Calculated properties

monoclinic Hf1 O8 Sr1 V2 (space group C2/m), +1.5% axial strain along [001] at fixed cross-section | DFT-PBEsol | static dielectric constant 14.2
Zn2Ga3ScO8 (space group R-3m), on the lattice of Zn2Ga3AlO8 | DFT-r2SCAN | static dielectric constant 10.4
orthorhombic Pb1 Se2 Te2 Zn3 (space group Amm2) | DFT-r2SCAN | static dielectric constant 16.6
ScNbO4 (space group I41/a) | DFT-PBEsol | static dielectric constant 39.1
monoclinic Ba2 O5 Y2 (space group C2/m), -1.5% uniaxial deformation along [100] | DFT-r2SCAN | static dielectric constant 16.3
tetragonal O1 Po1 Sr2 (space group P4/nmm), shear strain of +3% between the [001] and [110] directions | DFT-r2SCAN | static dielectric constant 13.0
tetragonal Ca1 N2 Sn1 (space group I-42d) | DFT-PBEsol (remark: doubtful) | static dielectric constant 14.3
trigonal Cd3 S5 Se1 Zn3 (space group P3m1) | DFT-r2SCAN | static dielectric constant 9.2
tetragonal Au1 Ga1 S2 (space group I-42m) | r2SCAN+D3(BJ) | static dielectric constant 9.0
cubic Cl2 Te2 Zn3 (space group I2<sub>1</sub>3) | DFT-PBEsol | static dielectric constant 15.1
wolframite-type gallium tantalate | DFT-r2SCAN | static dielectric constant 21.3
monoclinic Ga1 In2 N4 Sc1 (space group Cm) | DFT-PBEsol | static dielectric constant 58.8
tetragonal Br1 La1 O2 Pb1 (space group I4mm), (001)-plane biaxial strain: +2%, cell clamped out of plane | DFT-r2SCAN | static dielectric constant 21.3
KAuC2 (space group P42/mmc), +1.2% biaxial strain in the (001) plane | DFT-PBEsol | static dielectric constant 9.8
monoclinic Mg2 P1 Sb3 Si2 (space group C2) | DFT-PBEsol (remark: doubtful) | static dielectric constant 14.6
tetragonal Al1 Ga1 Hg1 Te4 (space group I-4) | DFT-PBEsol (remark: doubtful) | static dielectric constant 14.2
LuScAs2O8 (space group I-4m2), +4.5% shear strain between [001] and [100] | DFT-PBEsol | static dielectric constant 12.2
Rb6OTe2 (space group P-3m1) | r2SCAN+D3(BJ)-ATM | static dielectric constant 8.3
rhombohedral Br6 Cd1 K2 Sn1 (space group R3) | DFT-r2SCAN | static dielectric constant 16.8
Sr6ZrO8 (space group Fm-3m), +4.5% uniaxial strain along [111], other dimensions held | DFT-PBEsol | static dielectric constant 18.3
rhombohedral potassium hexafluoroarsenate (KAsF<sub>6</sub>) (space group R-3), in the KPF<sub>6</sub> lattice | DFT-r2SCAN | static dielectric constant 4.5
AgAlSiSe4 (space group I-4), -1% uniaxial strain along [001] | DFT-r2SCAN | static dielectric constant 8.5
PbB2ZrS5O (space group P1) | DFT-r2SCAN | static dielectric constant 24.7
orthorhombic Cl2 H1 I1 Rb4 (space group Cmmm) | DFT-PBEsol | static dielectric constant 6.3
trigonal Cs1 Ir1 Te2 (space group P-3m1) | r2SCAN+D3(BJ)-ATM | static dielectric constant 12.5
tetragonal As1 Ca1 Na1 O4 (space group I-4) | DFT-PBEsol | static dielectric constant 5.2
trigonal Ca2 F6 Mg1 (space group P-31m) | DFT-r2SCAN | static dielectric constant 6.6
monoclinic Bi1 Cs1 O2 (space group C2/c) | DFT-PBEsol | static dielectric constant 12.2
rhombohedral As1 Be1 K2 P1 Rb2 (space group R3m) | DFT-PBEsol (remark: doubtful) | static dielectric constant 8.5
cubic Au1 Ga1 Li1 Sc1 (space group F-43m) | DFT-PBEsol | static dielectric constant 24.3
rhombohedral Mg1 O6 Sc2 Si1 (space group R-3) | r2SCAN+D3(BJ) | static dielectric constant 15.9
tetragonal strontium thioaluminate (SrAl<sub>2</sub>S<sub>4</sub>) (space group I422), -0.8% biaxial strain parallel to (110) | DFT-r2SCAN | static dielectric constant 8.7